According to r2SCAN+rVV10, La₄Pb₆S₂₂Sr₂V₅ (P1̄) (orbitals: La Pb S Sr V) has a S p-orbital character of the CBM in the freestanding monolayer of 16 %, a proportion of strontium s states at the bottom of the conduction band of a free-standing single layer of 0.00 %, a Sr-d weight at the CBM (freestanding layer) of 0.00 %, a proportion of vanadium s states at the bottom of the conduction band of a free-standing single layer of 1 % and a V-d weight at the CBM (freestanding layer) of 79 %.